compound, symmetry, functional, result
MnPd4Au2, "P1, #1", r2SCAN meta-GGA, Mn spin moment magnitude (with SOC) 4.23 μB
NiTeO3, "Pnma, #62", r²SCAN+U, Ni spin moment magnitude (with SOC) 1.70 μB
TiMnRhSn, "F-43m, #216", r2SCAN meta-GGA, Mn spin moment magnitude (with SOC) 3.45 μB
Na2NiPuO6, "P21/c, #14", r²SCAN+U, Ni spin moment magnitude (with SOC) 1.08 μB; Pu spin moment magnitude (with SOC) 1.13 μB; total spin moment (SOC included) 1.98 μB per formula unit
NiAu2(NH3)2(CN)4, C2/c, r²SCAN+rVV10, Ni spin moment magnitude (with SOC) 1.64 μB
Na4CuPu3S8, "R-3m, #166", r2SCAN meta-GGA, Cu spin moment magnitude (with SOC) 0.20 μB; Pu spin moment magnitude (with SOC) 4.15 μB; total spin moment (SOC included) 12.52 μB per formula unit
Ir2CrSi, "I4/mmm, #139", r2SCAN meta-GGA, Cr spin moment magnitude (with SOC) 2.54 μB
Li4Gd3Pb4, "Immm, #71", r2SCAN meta-GGA, Gd spin moment magnitude (with SOC) 7.16 μB
Yb2CoRuO6, "P-1, #2", r²SCAN+U, Yb spin moment magnitude (with SOC) 0.60 μB; Co spin moment magnitude (with SOC) 2.51 μB; Ru spin moment magnitude (with SOC) 1.33 μB; total spin moment (SOC included) 0.79 μB per formula unit
U2Tc3Si5, "P4/mnc, #128", r2SCAN meta-GGA, U spin moment magnitude (with SOC) 1.84 μB
La3NpO6Cl3, P63/m, r2SCAN meta-GGA, Np spin moment magnitude (with SOC) 0.95 μB
BaRuPoO6, P312, r2SCAN meta-GGA, Ru spin moment magnitude (with SOC) 1.31 μB